Eu₄ZrN₄ (C2/m); r2SCAN; site magnetic moment (max.) 6.49 μB; magnetization 2.10 T; magnitude of the spin polarization at the Fermi level 100 %; energy gain of the FM state over the most stable alternative spin configuration 27 meV per magnetic atom
Mn₃FeOs₄ (P4/mmm); r2SCAN; site magnetic moment (max.) 3.19 μB; magnetization 0.03 T; magnitude of the spin polarization at the Fermi level 3 %
Co₃Ni₄ (I4/mmm); r2SCAN; site magnetic moment (max.) 1.99 μB; magnetization 1.30 T; magnitude of the spin polarization at the Fermi level 68 %; energy gain of the FM state over the most stable alternative spin configuration 43 meV per magnetic atom
Mg₄MnO₅ (I4/m); r²SCAN+U; site magnetic moment (max.) 4.17 μB; magnetization 0.00 T; energy gain of the FM state over the most stable alternative spin configuration -23 meV per magnetic atom
Sr₂₄AgSi₇O₈ (Pm); r²SCAN+rVV10; site magnetic moment (max.) 0.21 μB; magnetization 0.00 T; energy gain of the FM state over the most stable alternative spin configuration -48 meV per magnetic atom
CuCo7As16O48 (C2/m); r²SCAN+U (remark: the magnetic order is undecided); site magnetic moment (max.) 2.67 μB; magnetization 0.03 T; energy gain of the FM state over the most stable alternative spin configuration -8 meV per magnetic atom
ordered Cs₀.₂₅Rb₀.₇₅VF₃ (Im3̄m); r²SCAN+U; site magnetic moment (max.) 2.29 μB; magnetization 0.00 T; energy gain of the FM state over the most stable alternative spin configuration -30 meV per magnetic atom
Ni₃₁GeO₃₂ (Pm3̄m); r²SCAN+U; site magnetic moment (max.) 1.66 μB; magnetization 0.04 T; energy gain of the FM state over the most stable alternative spin configuration -102 meV per magnetic atom
Sr₄AgO₆ (C2/c); r2SCAN; site magnetic moment (max.) 0.28 μB; magnetization 0.00 T; energy gain of the FM state over the most stable alternative spin configuration -3 meV per magnetic atom
GdHf₃Ti₇AsO₂₄ (P1); r2SCAN (remark: the magnetic order is undecided); site magnetic moment (max.) 6.83 μB; magnetization 0.20 T
SrRhO3 (Pnma); r2SCAN; site magnetic moment (max.) 0.50 μB; magnetization 0.19 T; magnitude of the spin polarization at the Fermi level 100 %; energy gain of the FM state over the most stable alternative spin configuration 27 meV per magnetic atom
FeTeO₃ (Pnma); r²SCAN+U; site magnetic moment (max.) 3.45 μB; magnetization 0.00 T; energy gain of the FM state over the most stable alternative spin configuration -17 meV per magnetic atom
Ta₂Nb₃O₁₂ (Pbcn); r2SCAN (remark: the magnetic order is undecided); site magnetic moment (max.) 0.08 μB; magnetization 0.03 T; magnitude of the spin polarization at the Fermi level 47 %; energy gain of the FM state over the most stable alternative spin configuration 1 meV per magnetic atom
LuCoP (Pnma); r2SCAN; site magnetic moment (max.) 1.09 μB; magnetization 0.25 T; magnitude of the spin polarization at the Fermi level 30 %; energy gain of the FM state over the most stable alternative spin configuration 29 meV per magnetic atom
LuMn₂₆Co₂₇ (R3m); r2SCAN; site magnetic moment (max.) 3.16 μB; magnetization 2.08 T; magnitude of the spin polarization at the Fermi level 76 %; energy gain of the FM state over the most stable alternative spin configuration 23 meV per magnetic atom
Mn₃Nb₈O₁₆ (Cm); r2SCAN; site magnetic moment (max.) 4.19 μB; magnetization 0.00 T; magnitude of the spin polarization at the Fermi level 0.00 %; energy gain of the FM state over the most stable alternative spin configuration -12 meV per magnetic atom
Ti₃VO₆ (Pc); r2SCAN (remark: the magnetic order is undecided); site magnetic moment (max.) 1.79 μB; magnetization 0.11 T; magnitude of the spin polarization at the Fermi level 83 %; energy gain of the FM state over the most stable alternative spin configuration 4 meV per magnetic atom
Gd2S3 (Pnma); HSE06; site magnetic moment (max.) 6.99 μB; magnetization 0.00 T; energy gain of the FM state over the most stable alternative spin configuration -2 meV per magnetic atom
Re₂Mn₄Fe₈Si₄Bi₅ (Cmmm); r2SCAN; site magnetic moment (max.) 3.41 μB; magnetization 1.10 T; magnitude of the spin polarization at the Fermi level 30 %; energy gain of the FM state over the most stable alternative spin configuration 30 meV per magnetic atom
NaAg₁₆Hg₆TcSi₈O₃₂ (C2); r2SCAN (remark: the magnetic order is undecided); site magnetic moment (max.) 2.10 μB; magnetization 0.05 T; energy gain of the FM state over the most stable alternative spin configuration 0.0 meV per magnetic atom
GdAl34BN36 (P3m1); r2SCAN (remark: the magnetic order is undecided); site magnetic moment (max.) 6.77 μB; magnetization 0.11 T; energy gain of the FM state over the most stable alternative spin configuration 0.0 meV per magnetic atom
AgMo2(PO4)3 (C2); r²SCAN+U; site magnetic moment (max.) 1.12 μB; magnetization 0.00 T; energy gain of the FM state over the most stable alternative spin configuration -4 meV per magnetic atom
Ta₄Mo₃S₁₄ (R3); r2SCAN; site magnetic moment (max.) 0.37 μB; magnetization 0.00 T; magnitude of the spin polarization at the Fermi level 0.00 %; energy gain of the FM state over the most stable alternative spin configuration -7 meV per magnetic atom
V₅O₄ (C2/m); r2SCAN; site magnetic moment (max.) 1.77 μB; magnetization 0.00 T